| crystal | space group | case | method | remark | bulk resistivity × MFP, c direction [10⁻¹⁶ Ω m²] |
|---|---|---|---|---|---|
| Ru2Ir | P-3m1 | - | PBE | - | 6.112 |
| Au2CaSi2 | I4/mmm, No. 139 | - | PBEsol | - | 12.57 |
| Ga2Al2La | P-3m1, No. 164 | - | PBE | - | 15.17 |
| δ-Al3Ni2 | P-3m1, No. 164 | - | PBEsol | - | 18.40 |
| Al2CaSi2 | P-3m1, No. 164 | - | PBEsol | doubtful | 69.02 |
| AlB2-type HfB2 | P6/mmm | at 12 GPa | PBEsol | - | 22.70 |
| Fe2SrAs2 | I4/mmm, No. 139 | - | PBE | doubtful | 22.93 |
| HfTe2 | P-3m1, No. 164 | - | rev-vdW-DF2 | - | 96.48 |
| AgCuCoTi | P4mm, No. 99 | - | PBEsol | - | 17.69 |
| CaGa4 | I4/mmm | - | PBE | - | 42.82 |
| rhombohedral Bi | R-3m | at 4.5 GPa | PBE | doubtful | 98.65 |
| LuFe2Si2 | I4/mmm, No. 139 | - | PBEsol | - | 7.873 |